Simulation summary

With HSE06 ΔSCF on r²SCAN+rVV10 geometries, we obtain for a surface Hf atom (bonded to 6 O, and to O of the adsorbate; 1.6 Å below the adsorbate-free surface's top heavy atom) beside the adsorbed product of the step Ru(dmbd)(CO)3 → Ru(dmbd)(CO)2* + CO (dmbd = 2,3-dimethylbutadiene) on monoclinic HfO₂(-111) hydroxylated to 2.3 bridged and 2.3 terminal OH groups/nm² (coverage 0.76 per nm²) (remark: its lab check passed, but had no case like this; the product may have lower forms; less sure for a transition metal in a compound) a ΔE_B(Hf 4f7/2) relative to the substrate line of 0.35 eV.